formula & space group & system & functional & calculated energy gap [eV] \\
\hline
La2YBiTe2 & Imm2, orthorhombic & - & HSE12 & 0.00 \\
Zr2TiCN2 & P3m1 & +1.2% shear strain between [0001] and [1-100] & PBEsol & 0.00 \\